{"compound": "Ti2CoAl", "space_group": "#8", "system": "vanadium substitutional on Ti (3-fold site), 1 of 18 replaced", "method": "SevenNet-0 (machine-learned potential)", "substitution energy [eV]": 0.48}
{"compound": "Sr2Ag2In", "space_group": "C2/c", "method": "GGA-PBEsol", "bulk modulus [GPa]": 41}
{"compound": "In3AsSb2", "space_group": "P1", "method": "HSE", "density of states within about 0.4 eV of the Fermi level [states/eV per atom]": 0.359}
{"compound": "Sc2TiNi9", "space_group": "#123", "method": "r²SCAN", "lattice constant a [Å]": 3.633, "lattice constant c [Å]": 10.93}
{"compound": "SrAuAs", "space_group": "#109", "method": "r²SCAN", "volume [Å³/atom]": 25.1}
{"compound": "La6PtZn5", "space_group": "#65", "method": "r²SCAN", "computed band gap [eV]": 0.00}
{"compound": "Ta2TiSi3C6", "space_group": "#156", "system": "N_C (site 5 of 6), 1 of 18 replaced", "method": "BEEF-vdW", "density of states within about 0.4 eV of the Fermi level [states/eV per atom]": 0.310}
{"compound": "Co2AgSn4", "space_group": "#12", "method": "GGA-PBEsol", "volume [Å³/atom]": 19.1}
{"compound": "(100) Pt7ZnSi2 surface", "space_group": "#139", "system": "d_slab = 5.9 Å", "method": "GGA-PBEsol", "surface energy [J/m2]": 1.97}
{"compound": "Li6PO5Cl", "space_group": "F-43m", "system": "neutral Li vacancy, 52-atom cell", "method": "HSE", "computed widest gap near the Fermi level [eV]": 5.177, "computed gap between filled and empty levels [eV]": 2.005, "net spin moment of the cell [μB]": 1, "largest spin moment on one atom [μB]": 0.835}
{"compound": "NiSi", "space_group": "Pmmn", "system": "(100) surface, 5.9 Å film", "method": "GGA-PBEsol", "surface energy [J/m2]": 1.79}
{"compound": "vanadium(III) chloride (VCl3)", "space_group": "#162", "system": "neutral v_V, 24-atom supercell, V-rich conditions", "method": "r²SCAN", "remark": "doubtful: it includes the strain energy of another functional's geometry", "formation energy [eV]": 5.53}